Calculations on a Ga vacancy near the interface of SiO2 on the polar faces of GaN (GaN (0001) Ga-face against SiO2, interface 1, 3.3 Å into GaN, site bonded to 4 N) with r2SCAN meta-GGA (remark: one site in one model; a metastable level in HSE06; the defect moves or rebonds away from this site; a broken-symmetry spin state; the same calculation in HSE06 missed its lab check) yield a transition level above valence band of GaN (+2/+1) of 0.16 eV. With HSE06 hybrid DFT, we obtain for a V_O–H complex near the Al2O3/GaN(0001) interface (GaN(0001)/a-Al2O3, Ga face, interface 1, distance 2.7 Å into a-Al2O3) (remark: one site in one model; one charge is only metastable; this method missed its lab check) a transition level above valence band of GaN (+1/0) of 4.22 eV. With TASK, we obtain for near-interface O vacancy in HfO2/GaN(0001) (2.1 Å deep in a-HfO2 on N-face GaN (000-1), interface 2, 3 Hf neighbours) (remark: one site in one model; a lower structure may be missing; the same calculation in HSE06 missed its lab check) a transition level above valence band of GaN (+2/+1) of 2.13 eV. Calculations on a single aluminum vacancy near the interface of fully strained Al0.25Ga0.75N on (0001)-oriented GaN (GaN (000-1) N-face against Al0.25Ga0.75N, interface 2, 3.5 Å into Al0.25Ga0.75N, site bonded to 4 N) with r2SCAN meta-GGA (remark: one site in one model; one charge is only metastable; the defect moves or rebonds away from this site; a broken-symmetry spin state; the same calculation in HSE06 missed its lab check) yield a transition level above valence band of GaN (+2/+1) of -0.04 eV. Calculations on an O vacancy with 2 N in place of 2 O beside it near the interface of Al2SiO5 on GaN(0001) (GaN(0001)/a-Al2SiO5, Ga face, interface 1, distance 0.8 Å into a-Al2SiO5) with HISS (remark: one site in one model; a metastable level in HSE06; involves a charge at which two N have bonded as N2 or its anion; the defect moves or rebonds away from this site; includes a wider rearrangement of the stack; an unsure charge correction; its depth differs with its charge; the same calculation in HSE06 missed its lab check) yield a transition level above valence band of GaN (+2/+1) of 2.50 eV. Calculations on an N vacancy near the interface of Si3N4 on the polar faces of GaN (2.2 Å deep in a-Si3N4 on N-face GaN (000-1), interface 2, 3 Si neighbours) with TASK (remark: one site in one model; a metastable level in HSE06; a nearby site is lower; a lower state of another sort isn't counted; its rebonding leaves an atom further out short of a bond; not converged with the cell's size; the same calculation in HSE06 missed its lab check) yield a transition level above valence band of GaN (+3/+2) of 1.43 eV.